Within PBE+D3(BJ), Mo2SSeTe2 (P3m1) (+1.5% biaxial strain in the (0001) plane) is found to have a strain energy of 5.452 meV atom⁻¹ and an avg. in-plane stress (+ = tension) of 2.877 GPa.
KNbO₃ (P4mm, no. 99) (+2.25% biaxial strain in (001), no Poisson relaxation) was studied in DFT (PBE), where its strain energy equals 16.07 meV atom⁻¹ and its avg. in-plane stress (+ = tension) equals 7.936 GPa.
Within PET-OMAD-S (machine-learned potential), Sn₂PO₄Cl (Ama2, no. 40) (under biaxial strain of +0.8% in the (001) plane) is found to have a strain energy of 0.561 meV atom⁻¹ and an avg. in-plane stress (+ = tension) of 0.649 GPa.
Within SevenNet-0 (machine-learned potential), TaNbO₅ (Pmn2₁, no. 31) (under biaxial strain of -3% in the (001) plane) is found to have a strain energy of 22.06 meV atom⁻¹ and an avg. in-plane stress (+ = tension) of -8.198 GPa.
Within r²SCAN+D3(BJ), H₃TeCCl₃ (P2₁/c, no. 14) ([010] axis strained uniaxially by -1%) is found to have a strain energy of 0.066 meV atom⁻¹ and a longitudinal stress in uniaxial tension (+) or compression (−) of -0.047 GPa.
Within DFT (PBEsol), PdNiIn₃ (P3m1, no. 156) ([0001] axis strained uniaxially by -1.5%) (remark: doubtful) is found to have a strain energy of 2.513 meV atom⁻¹.
Li₂RhPtGa₄ (R3̄m, no. 166) (under biaxial strain of +1% in the (0001) plane) was studied in CHGNet 0.3.0 (machine-learned potential), where its strain energy equals 0.761 meV atom⁻¹ and its avg. in-plane stress (+ = tension) equals 0.830 GPa.
Within DFT (r2SCAN), θ-CuGa₂ (under biaxial strain of +1.5% in the (001) plane) (remark: doubtful) is found to have a strain energy of 2.122 meV atom⁻¹.